Calculated properties

[r²SCAN] MnV₄S₈ (No. 216): distance between the nearest manganese and sulfur atoms = 2.33 Å, distance between the nearest vanadium and sulfur atoms = 2.33 Å
[r2SCAN+U+rVV10] Tl₂MoBr₆ (No. 87): distance between the nearest molybdenum and bromine atoms = 2.53 Å, distance between the nearest thallium and bromine atoms = 3.41 Å
[r²SCAN] NiAgZn₆ (No. 123): distance between the nearest nickel and zinc atoms = 2.59 Å, shortest Zn–Zn distance = 2.59 Å, distance between the nearest silver and zinc atoms = 2.68 Å
[r²SCAN] HfPdZn2 (F-43m): distance between the nearest hafnium and palladium atoms = 2.74 Å, distance between the nearest hafnium and zinc atoms = 2.74 Å, distance between the nearest palladium and zinc atoms = 2.74 Å
[r2SCAN+rVV10] C19H15NO5 (P-1): distance between the nearest carbon and hydrogen atoms = 1.08 Å, distance between the nearest carbon and oxygen atoms = 1.21 Å, distance between the nearest carbon and nitrogen atoms = 1.35 Å, shortest C–C distance = 1.38 Å
[r²SCAN] Mg₃PtAu (No. 69): shortest Au–Au distance = 2.65 Å, distance between the nearest magnesium and platinum atoms = 2.68 Å
[r²SCAN] Cu₂InVS₄ (No. 40): distance between the nearest vanadium and sulfur atoms = 2.15 Å, distance between the nearest copper and sulfur atoms = 2.28 Å, distance between the nearest indium and sulfur atoms = 2.94 Å
[r²SCAN] NiPd₂Au (No. 123): distance between the nearest nickel and gold atoms = 2.74 Å, shortest Pd–Pd distance = 2.74 Å
[r²SCAN] CoGa4 (Im-3m): distance between the nearest cobalt and gallium atoms = 2.38 Å
[r²SCAN] Sc₂NiPdGa₄ (No. 38): distance between the nearest nickel and gallium atoms = 2.45 Å, shortest Ga–Ga distance = 2.49 Å, distance between the nearest palladium and gallium atoms = 2.53 Å, distance between the nearest scandium and nickel atoms = 2.72 Å, distance between the nearest scandium and palladium atoms = 2.75 Å
[r²SCAN] LiCuZrSe3 (P21/m): distance between the nearest copper and selenium atoms = 2.39 Å, distance between the nearest zirconium and selenium atoms = 2.64 Å, distance between the nearest lithium and selenium atoms = 2.85 Å
[r²SCAN] Rb2NaTiOF5 (I4mm): distance between the nearest titanium and oxygen atoms = 1.70 Å, distance between the nearest titanium and fluorine atoms = 1.94 Å, distance between the nearest sodium and fluorine atoms = 2.29 Å, distance between the nearest rubidium and fluorine atoms = 2.95 Å
[r²SCAN] La₄Co₃RuSi₄ (No. 115): distance between the nearest cobalt and silicon atoms = 2.34 Å, distance between the nearest ruthenium and silicon atoms = 2.37 Å, distance between the nearest lanthanum and cobalt atoms = 3.03 Å
[r²SCAN] Ag₁₂Zn₃Al (No. 123): shortest Ag–Ag distance = 2.85 Å, distance between the nearest silver and zinc atoms = 2.85 Å, distance between the nearest silver and aluminum atoms = 2.86 Å
[r²SCAN] Y₁₁Cu₄Al₉ (No. 65): distance between the nearest yttrium and copper atoms = 2.80 Å, shortest Al–Al distance = 2.84 Å, distance between the nearest copper and aluminum atoms = 2.85 Å, distance between the nearest yttrium and aluminum atoms = 3.10 Å
[r2SCAN+U+rVV10] Fe(NO3)3·5H2O (P-1): distance between the nearest hydrogen and oxygen atoms = 0.97 Å, distance between the nearest nitrogen and oxygen atoms = 1.22 Å, distance between the nearest iron and oxygen atoms = 1.99 Å
[r²SCAN] Ti₆ZnIn₅ (No. 65): distance between the nearest titanium and indium atoms = 2.90 Å, distance between the nearest zinc and indium atoms = 2.90 Å, shortest Ti–Ti distance = 2.93 Å, shortest In–In distance = 2.94 Å
[r²SCAN] FeRuAl₂ (No. 10): distance between the nearest ruthenium and aluminum atoms = 2.49 Å, shortest Fe–Fe distance = 2.50 Å
[r2SCAN+rVV10] C₁₅H₁₂BrN₃O (No. 2): distance between the nearest carbon and hydrogen atoms = 1.08 Å, distance between the nearest carbon and oxygen atoms = 1.22 Å, shortest N–N distance = 1.30 Å, distance between the nearest carbon and nitrogen atoms = 1.36 Å, shortest C–C distance = 1.38 Å, distance between the nearest carbon and bromine atoms = 1.90 Å
[r2SCAN+rVV10] NaCu₃TiTe₄ (No. 215): distance between the nearest titanium and tellurium atoms = 2.56 Å, distance between the nearest copper and tellurium atoms = 2.65 Å, distance between the nearest sodium and tellurium atoms = 2.82 Å
[r2SCAN+rVV10] C₁₄H₆CaCuN₂O₈ (No. 14): distance between the nearest carbon and hydrogen atoms = 1.08 Å, distance between the nearest carbon and oxygen atoms = 1.24 Å, distance between the nearest carbon and nitrogen atoms = 1.33 Å, shortest C–C distance = 1.38 Å, distance between the nearest copper and nitrogen atoms = 1.93 Å, distance between the nearest calcium and oxygen atoms = 2.27 Å
[r2SCAN+rVV10] AgRhCl₄ (No. 12): distance between the nearest rhodium and chlorine atoms = 2.35 Å, distance between the nearest silver and chlorine atoms = 2.70 Å
[r²SCAN] HfNbCAs (P-6m2): distance between the nearest niobium and carbon atoms = 2.28 Å, distance between the nearest hafnium and carbon atoms = 2.29 Å, distance between the nearest niobium and arsenic atoms = 2.66 Å, distance between the nearest hafnium and arsenic atoms = 2.71 Å
[r²SCAN] Ti2AuZn (Pmmm): shortest Ti–Ti distance = 2.76 Å, distance between the nearest titanium and zinc atoms = 2.80 Å, distance between the nearest titanium and gold atoms = 2.84 Å
[r2SCAN+rVV10] LiZrCl₄ (No. 10): distance between the nearest lithium and chlorine atoms = 2.48 Å, distance between the nearest zirconium and chlorine atoms = 2.49 Å
[r2SCAN+rVV10] RbLaGe₂Cl₈ (No. 2): distance between the nearest germanium and chlorine atoms = 2.29 Å, distance between the nearest lanthanum and chlorine atoms = 2.75 Å, distance between the nearest rubidium and chlorine atoms = 3.17 Å
[r²SCAN] CaPdZnAl (No. 160): distance between the nearest palladium and aluminum atoms = 2.52 Å, distance between the nearest zinc and aluminum atoms = 2.62 Å, distance between the nearest calcium and palladium atoms = 2.93 Å
[r2SCAN+rVV10] cubic Rb₃Bi (No. 225): distance between the nearest rubidium and bismuth atoms = 3.85 Å, shortest Rb–Rb distance = 3.85 Å
[r²SCAN] YNb₂Ru₂ (No. 139): shortest Ru–Ru distance = 2.53 Å, distance between the nearest niobium and ruthenium atoms = 2.57 Å, distance between the nearest yttrium and ruthenium atoms = 3.34 Å
[r2SCAN+rVV10] C₆H₁₁NO₄ (No. 5): distance between the nearest hydrogen and nitrogen atoms = 1.03 Å, distance between the nearest carbon and hydrogen atoms = 1.08 Å, distance between the nearest carbon and oxygen atoms = 1.21 Å
[r²SCAN] YBi₃Ti₃O₁₂ (No. 7): distance between the nearest titanium and oxygen atoms = 1.72 Å, distance between the nearest bismuth and oxygen atoms = 2.20 Å, distance between the nearest yttrium and oxygen atoms = 2.28 Å
[r²SCAN] NiPt5Zn2 (Pbam): distance between the nearest nickel and platinum atoms = 2.62 Å, distance between the nearest platinum and zinc atoms = 2.65 Å